Calculated properties

PBEsol predicts that monoclinic Nb₃TaO₈ [No. 12] has a density of states N(E) averaged over approximately E_F ± 0.4 eV of 0.451 states/eV per atom.

PBEsol predicts that tetragonal Mn₂Sb has a density of states N(E) averaged over approximately E_F ± 0.4 eV of 0.882 states/eV per atom and a maximum site-projected spin moment of 3.276 μB. In experiments on it, the ordered moment is 3.9 μB (for Mn, site II, neutron diffraction).

PBE predicts that tetragonal NbZrCN [No. 99] (ordered P4mm structure with 33% unlike-atom pairs) has a density of states N(E) averaged over approximately E_F ± 0.4 eV of 0.388 states/eV per atom and a configurational energy relative to the ordered P4mm structure containing 17% unlike pairs of -10.90 meV/atom.

PBEsol predicts that monoclinic Ni₈GeSi₇ [No. 6] ((100) in-plane biaxial strain of +3%) has a density of states N(E) averaged over approximately E_F ± 0.4 eV of 0.323 states/eV per atom, an elastic strain energy of 13.03 meV/atom and a mean biaxial stress (tension positive) of 5.499 GPa.

PBE gives cubic Fe₃O₄ (remark: not the ground state) a density of states N(E) averaged over approximately E_F ± 0.4 eV of 0.968 states/eV per atom, a near-E_F spin polarization of -31.25 % and a maximum site-projected spin moment of 3.876 μB. Experiment gives it an ordered moment of 4 μB (powder, for Fe, 298 K, A (tetrahedral) site, room temperature uncertain).

r2SCAN gives cubic W₂LiO₄ [No. 227] (pressure: 9 GPa) a density of states N(E) averaged over approximately E_F ± 0.4 eV of 0.357 states/eV per atom.

r2SCAN+rVV10 gives zeta-Zn₁₃Fe ((001) in-plane biaxial strain of +1%) a density of states N(E) averaged over approximately E_F ± 0.4 eV of 0.284 states/eV per atom.

r2SCAN+rVV10 gives Ga3B3N5As [P3m1] (at 2 GPa) a density of states N(E) averaged over approximately E_F ± 0.4 eV of 0.111 states/eV per atom.

r2SCAN gives orthorhombic VTiO₄ [No. 26] a density of states N(E) averaged over approximately E_F ± 0.4 eV of 0.130 states/eV per atom, a near-E_F spin polarization of 96.24 % and a maximum site-projected spin moment of 0.777 μB.

PBE+D3(BJ) predicts that tetragonal Sb₂Sr₂CaZn₂O₈ [No. 139] has a density of states N(E) averaged over approximately E_F ± 0.4 eV of 0.126 states/eV per atom.

PBE predicts that tetragonal SnRuSr₂O₆ [No. 124] has a density of states N(E) averaged over approximately E_F ± 0.4 eV of 0.322 states/eV per atom, a near-E_F spin polarization of -57.55 % and a maximum site-projected spin moment of 1.412 μB.

r2SCAN+rVV10 gives cubic NbZrF₆ [No. 225] (remark: doubtful) a density of states N(E) averaged over approximately E_F ± 0.4 eV of 0.827 states/eV per atom.

PBE predicts that orthorhombic GeWO₅ [No. 38] (remark: doubtful) has a density of states N(E) averaged over approximately E_F ± 0.4 eV of 0.111 states/eV per atom.

PBEsol gives hexagonal Al₅W [No. 182] a density of states N(E) averaged over approximately E_F ± 0.4 eV of 0.173 states/eV per atom.

r2SCAN gives hexagonal Sn₃La₅ [No. 193] a density of states N(E) averaged over approximately E_F ± 0.4 eV of 0.893 states/eV per atom.

LDA gives ZrTi7Si8 [Pmmm] a density of states N(E) averaged over approximately E_F ± 0.4 eV of 0.581 states/eV per atom.

PBE predicts that Cr2MoO9 [P-3m1] has a density of states N(E) averaged over approximately E_F ± 0.4 eV of 0.514 states/eV per atom, a near-E_F spin polarization of -12.31 % and a maximum site-projected spin moment of 0.098 μB.

PBE gives tetragonal Co₄Li₃O₄F₃ [No. 139] ((001) in-plane biaxial strain of +1%) a density of states N(E) averaged over approximately E_F ± 0.4 eV of 0.690 states/eV per atom, a near-E_F spin polarization of -78.84 %, a maximum site-projected spin moment of 2.587 μB, an elastic strain energy of 0.804 meV/atom and a mean biaxial stress (tension positive) of 1.783 GPa.

r2SCAN predicts that monoclinic WVNbSe₈ [No. 8] has a density of states N(E) averaged over approximately E_F ± 0.4 eV of 0.285 states/eV per atom.

PBE gives LaFe4Sb12 [Im-3] (remark: doubtful) a density of states N(E) averaged over approximately E_F ± 0.4 eV of 0.369 states/eV per atom and a near-E_F spin polarization of -43.52 %.

LAK predicts that hexagonal PbCdMg₁₀ [No. 189] has a density of states N(E) averaged over approximately E_F ± 0.4 eV of 0.354 states/eV per atom.

r2SCAN predicts that orthorhombic Mo₃TiS₄Se₄ [No. 25] ((010) in-plane biaxial strain of +2%) (remark: doubtful: the average over energy may be far from the value at the Fermi level itself, and can even change the other way) has a density of states N(E) averaged over approximately E_F ± 0.4 eV of 0.294 states/eV per atom.

r2SCAN predicts that trigonal Ni₄Co₃Si₄ [No. 156] has a density of states N(E) averaged over approximately E_F ± 0.4 eV of 0.725 states/eV per atom.

PBE predicts that triclinic W₂NCl₈ [No. 2] ((001) in-plane biaxial strain of -1%) (remark: doubtful) has a density of states N(E) averaged over approximately E_F ± 0.4 eV of 0.410 states/eV per atom.